Computed values

Calculations on inverse spinel magnesium gallate (space group #74) (-1.6% [010] uniaxial strain) with GLLB-SC (remark: doubtful) yield a direction-averaged hole mass m_h (harmonic mean) of 1.046 m0.
With mBJ, we obtain for Zn2MgTe3 (space group #44) (biaxial ε_∥ = +2%, (001) plane) a direction-averaged hole mass m_h (harmonic mean) of 0.387 m0.
With DFT-PBE, we obtain for bismuth titanate (space group #12) (at p = 12 GPa) a direction-averaged hole mass m_h (harmonic mean) of 1.592 m0.
Calculations on Cd2MgS3 (space group #186) (biaxial ε_∥ = +1%, (10-10) plane) with DFT (LDA) yield a direction-averaged hole mass m_h (harmonic mean) of 0.388 m0, an elastic strain energy of 1.231 meV/atom and an average in-plane stress (σ_xx + σ_yy)/2 (tensile > 0) of 0.807 GPa.
With DFT-PBE, we obtain for AlBP2 (space group #156) (biaxial ε_∥ = -1%, (0001) plane) a direction-averaged hole mass m_h (harmonic mean) of 0.437 m0.
Calculations on germanium carbide (space group #166) (at p = 3 GPa) with GLLB-SC yield a direction-averaged hole mass m_h (harmonic mean) of 0.898 m0.
Calculations on lithium carbonate (space group #194) with DFT-r2SCAN yield a direction-averaged hole mass m_h (harmonic mean) of 1.496 m0.
Calculations on WMoO6 (space group Cmm2) (+3% uniaxial strain along [001], other dimensions held) with DFT-r2SCAN (remark: doubtful) yield a direction-averaged hole mass m_h (harmonic mean) of 1.620 m0.
With AM05, we obtain for Rb2ClBr (space group P4mm) a direction-averaged hole mass m_h (harmonic mean) of 1.512 m0.
With DFT-PBE, we obtain for K2O6BrCl (space group #8) a direction-averaged hole mass m_h (harmonic mean) of 1.808 m0.
Calculations on litharge (lead(II) oxide) (biaxial ε_∥ = +0.75%, (001) plane) with rev-vdW-DF2 (remark: doubtful) yield a direction-averaged hole mass m_h (harmonic mean) of 2.590 m0.
With DFT-r2SCAN, we obtain for Ti2BiKO6 (space group #123) (at p = 2.5 GPa) (remark: doubtful) a direction-averaged hole mass m_h (harmonic mean) of 1.518 m0.